With DFT-r2SCAN, we obtain for Fe15Mn2Sm2 (R-3m) a ρλ figure of merit along the worst transport axis of 21.5 ×10⁻¹⁶ Ω m² and a spin polarisation of the current of 73 %.